We ran RPBE on Ba2Pt3O8 in C2/m, monoclinic (compare: mixture) and found that its band gap in RPBE is 0.74 eV.